The reaction [C5H7O2]* + Mo(cht)(CO)3 → [C5H7O2]Mo(cht)(CO)2* + CO (Mo(cht)(CO)3 = tricarbonyl(cycloheptatriene)molybdenum) at a full inhibitor layer of acetylacetone (enol) (bound by Hacac + OH* → C5H7O2* + H2O; 3.6 per nm²) on a-Al2O3 with an OH site density of 7.2 sites/nm² (cell footprint 1.11 nm², gas pressure set to 10 Pa) was studied in transition-state theory on ωB97M-V//r2SCAN+rVV10 (remark: not checked against measurements; an unconfirmed saddle; one patch of a glass that a learned potential made; the slab has a lower form; with estimated vibrations), where its Arrhenius activation energy referenced to the adsorbed state at 250 °C equals 1.61 eV, its lg(k/s⁻¹) for the reaction starting from the adsorbed state, 250 °C equals -3.7, its common logarithm of the rate coefficient for the reverse process (per second) at 250 °C equals 8.8 and its log10 of the reaction probability at 250 °C equals -15.3.

Within transition-state theory on HSE06-D3(BJ)//r2SCAN+rVV10, the reaction O-H* + Si(NCO)4 → O-Si(NCO)3* + HNCO on a-SiO2 with an OH site density of 4.1 sites/nm² (cell footprint 1.45 nm², gas pressure set to 10 Pa) (remark: r2SCAN+rVV10 missed its lab check on sticking probabilities; one patch of a glass that a learned potential made; the adsorbed and transition states count from slightly different forms of the surface; the slab has a lower form) is found to have an Arrhenius activation energy referenced to the adsorbed state at 250 °C of 1.28 eV and a lg(k/s⁻¹) for the reaction starting from the adsorbed state, 250 °C of -0.3.